{"formula": "Ba₂CdTeO₆", "sg": "R-3", "case": "+3.6% biaxial strain in the (0001) plane", "xc": "DFT-PBEsol", "static dielectric constant": 20.6}
{"formula": "NaLuS₂", "sg": "R-3m", "case": "-1.5% biaxial strain in the (0001) plane", "xc": "DFT-PBEsol", "static dielectric constant": 13.0}
{"formula": "YScIn₂N₄", "sg": "P-42m", "xc": "DFT-r2SCAN", "static dielectric constant": 11.8}
{"formula": "BaSr5S2Se4", "sg": "Cm", "xc": "DFT-PBEsol", "static dielectric constant": 12.1}
{"formula": "CuPS3", "sg": "P42/mnm", "case": "at 8 GPa", "xc": "DFT-PBEsol", "remark": "doubtful", "static dielectric constant": 12.2}
{"formula": "Na₂BeGeSe₃S", "sg": "P1", "xc": "DFT-r2SCAN", "static dielectric constant": 9.4}
{"formula": "thortveitite-type Sc₂Si₂O₇", "case": "+2.4% biaxial strain in the (001) plane", "xc": "DFT-PBEsol", "static dielectric constant": 11.1}
{"formula": "CsCaP", "sg": "P4/nmm", "case": "-0.5% biaxial strain in the (001) plane", "xc": "r2SCAN+D4", "static dielectric constant": 11.2}
{"formula": "Cs2TeCl4IBr", "sg": "I4mm", "xc": "r2SCAN+D3(BJ)-ATM", "static dielectric constant": 7.7}
{"formula": "BaBiSbO6", "sg": "P312", "case": "on the lattice of BaBiAsO6", "xc": "DFT-PBEsol", "static dielectric constant": 10.4}
{"formula": "Rb2CaMgBi2", "sg": "P-4m2", "xc": "DFT-r2SCAN", "remark": "doubtful", "static dielectric constant": 11.8}
{"formula": "Rb₂BiSbO₄", "sg": "C2", "case": "+3% uniaxial strain along [100], other dimensions held", "xc": "DFT-r2SCAN", "static dielectric constant": 11.4}
{"formula": "InAl4P4As", "sg": "R3m", "xc": "DFT-r2SCAN", "static dielectric constant": 10.2}
{"formula": "CdIn₂SiO₆", "sg": "R3", "case": "on the lattice of ZnIn2SiO6", "xc": "DFT-r2SCAN", "static dielectric constant": 11.4}
{"formula": "RbAuClF₂", "sg": "C2/m", "xc": "DFT-r2SCAN", "static dielectric constant": 4.8}
{"formula": "KLiCdO₂", "sg": "C2/m", "xc": "DFT-PBEsol", "static dielectric constant": 9.3}
{"formula": "BaGaInS₄", "sg": "P4/nbm", "xc": "DFT-PBEsol", "static dielectric constant": 10.4}
{"formula": "MgZrIrAl", "sg": "F-43m", "xc": "DFT (LDA)", "static dielectric constant": 36.8}
{"formula": "BiGaO₃", "sg": "Cm", "xc": "r2SCAN+D3(BJ)-ATM", "static dielectric constant": 39.5}
{"formula": "CaSc2O4", "sg": "Fd-3m", "xc": "DFT-PBEsol", "static dielectric constant": 17.7}
{"formula": "Cs₂MgSnTe₄", "sg": "I-42m", "xc": "DFT-PBEsol", "static dielectric constant": 9.5}
{"formula": "BaPbLu4O8", "sg": "Amm2", "case": "-1.5% biaxial strain in the (001) plane", "xc": "DFT-PBEsol", "static dielectric constant": 28.2}
{"formula": "Ca₃GeF₂", "sg": "Cmcm", "xc": "DFT-r2SCAN", "static dielectric constant": 22.6}
{"formula": "KScSTe", "sg": "R3m", "xc": "DFT-PBEsol", "remark": "doubtful", "static dielectric constant": 16.6}
{"formula": "ordered Mg₀.₂Cd₀.₈Te", "sg": "I-4m2", "xc": "DFT-r2SCAN", "static dielectric constant": 9.9}
{"formula": "Na₂ScSbS₄", "sg": "P2/m", "xc": "DFT-r2SCAN", "static dielectric constant": 35.5}
{"formula": "KTlSeS", "sg": "Ima2", "xc": "DFT-PBEsol", "remark": "doubtful", "static dielectric constant": 12.6}
{"formula": "2H-SiC", "sg": "P6₃mc", "case": "-4.5% uniaxial strain along [0001]", "xc": "DFT-PBEsol", "static dielectric constant": 10.6, "observed": "unstrained SiC (α, hexagonal, P63mc): static permittivity = 10.2 (at 1 MHz)"}
{"formula": "ordered Cd₀.₂₅Zn₀.₇₅WO₄", "sg": "P2", "case": "on the lattice of MgZn3W4O16", "xc": "DFT-PBEsol", "static dielectric constant": 17.1}
{"formula": "K₂PtS₂", "sg": "Cmc2₁", "case": "at 4 GPa", "xc": "DFT-r2SCAN", "static dielectric constant": 7.3}
{"formula": "SrCa2O3", "sg": "P-3m1", "xc": "DFT-PBEsol", "static dielectric constant": 16.9}
{"formula": "NaHgSe", "sg": "C2/m", "xc": "DFT-PBEsol", "remark": "doubtful", "static dielectric constant": 12.2}